{"formula": "Co-Pd-Ni-In compound CoPdNi2In", "sg": "P3m1", "xc": "DFT (r2SCAN)", "total magnetic moment per atom [Bohr magnetons per atom]": 0.6}